Compound; Case; Theory; Remark; Energy of the transition state relative to the gas-phase reactant [eV]
the reaction HCOOH* → HCO* + OH* on Ru(0001) precovered with 2.5 acac per nm²; 1.59 nm² cell, acac: acetylacetonate; r2SCAN+rVV10//rev-vdW-DF2; "the same calculation in rev-vdW-DF2 missed its lab check on clean surfaces' barriers; any barrier to entering the layer is left out"; -0.70